Calculated properties

With r2SCAN meta-GGA, we obtain for an In atom (neighbours O at 2.09, 2.16, 2.21, 2.24 and 2.25 Å; H at 1.97 Å; nearest metal In at 3.19 Å; 1.97 Å from the defect) at an O vacancy with one H 3.7 Å away (charge 0; as H on metal; the missing O was bonded to 2 In and 1 Ga; the metals nearest to the vacant site are In at 2.0 Å, Zn at 2.2 Å, Zn at 2.6 Å, Zn at 2.7 Å and Ga at 2.9 Å) in amorphous InGaZnO4 (cooled at 270 K/ps) (remark: not checked against measurements; a learned potential made the glass; it may ionize in a larger cell; this method's Ga and In couplings were 30 to 70% too small in two measured radicals; the isotropic part lacks core polarization) a Fermi contact term for ¹¹⁵In of 46.3 MHz, a principal value of A(¹¹⁵In) with the smallest magnitude of 40.8 MHz, a ¹¹⁵In HFCC (intermediate-magnitude principal component) of 41.9 MHz and a ¹¹⁵In hyperfine interaction along the principal axis of strongest coupling of 56.3 MHz.